Computed values

With r2SCAN+rVV10, we obtain for C12H15ClO3S (space group C2) an energy separation ΔE to the next valence band of 0.10 eV.